Calculations on KLi2Sb (space group Pmmn) with PBEsol+D3 yield a me* of 0.28 m_e.

With DFT (PBEsol), we obtain for KIrSe2 (space group R-3m) a me* of 0.30 m_e.

With BEEF-vdW, we obtain for YLiSTe (space group R-3m) a me* of 1.26 m_e.

With TASK, we obtain for Ba5SnS6 (space group C2/m) (remark: doubtful) a me* of 0.46 m_e.

With rMS-RPBEl, we obtain for Mg2TeO5 (space group Cmcm) a me* of 0.46 m_e.

Calculations on Cd2ICl3 (space group Cm) with r²SCAN+rVV10 yield a me* of 0.35 m_e.

Calculations on InAl4N2P3 (space group R3m) with HISS+SOC yield a me* of 0.21 m_e.

With r2SCAN meta-GGA, we obtain for CdZn2In2O6 (space group R3m) a me* of 0.18 m_e.